Calculated properties

At the PBE level, the (0 0 1) surface plane of B1 lanthanum monoselenide (film thickness 12.2 Å) shows an E_surf of 0.47 J m⁻². At the PET-OMat-S (machine-learned potential) level, the (11-20) surface of GaAlAsSb (P3m1) (8.3 Å film) shows an E_surf of 0.45 J m⁻². At the r2SCAN level, the (0 1 0) surface plane of tungsten niobium oxide (WNbO4) (Cmmm, orthorhombic) (film thickness 10.6 Å) shows an E_surf of 1.42 J m⁻². According to PET-MAD-S 1.6 (machine-learned potential), the (0 0 1) surface plane of B20 iron monosilicide (film thickness 6.6 Å) has an E_surf of 2.69 J m⁻². At the PBE level, the (0 0 1) surface plane of ferruccite (sodium borofluoride) (film thickness 10.4 Å) shows an E_surf of 0.13 J m⁻². According to MACE-MPA-0+D3(BJ) (machine-learned potential), the (010) surface of BaS2 (C2/c) (9.6 Å film) has an E_surf of 0.78 J m⁻². According to PBEsol, the (1 1 0) surface plane of rutile germanium(IV) oxide (film thickness 6.3 Å) (remark: doubtful: it includes the strain energy of another functional's geometry) has an E_surf of 0.94 J m⁻². According to PET-MAD-S 1.6 (machine-learned potential), the (100) surface of ZrTiSi2 (Pmn21) (7.5 Å film) has an E_surf of 1.98 J m⁻². According to MACE-MPA-0 (machine-learned potential), the (11-20) surface plane of Ti2CO (R-3m, rhombohedral) (film thickness 7.5 Å) has an E_surf of 2.67 J m⁻². At the PBE level, the (1 0 0) surface plane of lanthanum nickel silicide (LaNiSi) (I41md, tetragonal) (film thickness 6.3 Å) shows an E_surf of 1.31 J m⁻². At the LDA level, the (11-20) surface plane of zirconium molybdenum nitride (ZrMoN2) (P-6m2, hexagonal) (film thickness 4.5 Å) (remark: doubtful: it includes the strain energy of another functional's geometry) shows an E_surf of 2.12 J m⁻². At the PBE level, the (100) surface of Ga4AlAs4Sb (Imm2) (6.2 Å film) shows an E_surf of 0.59 J m⁻².